First-principles data

Sr2BaS3 (C2/c, #15); HSE06; density: 3.860 g/cm³; mean distance to the nearest neighbour: 3.031 Å; lattice constant a: 7.557 Å; lattice constant b: 13.09 Å; lattice constant c: 7.540 Å; β of the conventional cell: 109.4 °
AlInGa3N5 (R3m, #160); r2SCAN; density: 7.119 g/cm³; mean distance to the nearest neighbour: 2.118 Å; lattice constant a: 3.022 Å; lattice constant c: 37.24 Å; mean distance from the Ga site to its 6 nearest neighbours: 2.124 Å
WAs (I41md); r2SCAN; density: 13.25 g/cm³; mean distance to the nearest neighbour: 2.553 Å; lattice constant a: 3.353 Å; lattice constant c: 11.54 Å; mean distance from the As site to its 6 nearest neighbours: 2.556 Å
BaLi2GeS4 (I-42m); PBEsol; density: 3.352 g/cm³; mean distance to the nearest neighbour: 2.406 Å; lattice constant a: 6.615 Å; lattice constant c: 7.971 Å; mean distance from the Li site to its 5 nearest neighbours: 2.772 Å [measured: density = 3.303 g/cm³ (tetragonal, calculated from X-ray cell), a = 6.638, c = 8.033 Å (tetragonal)]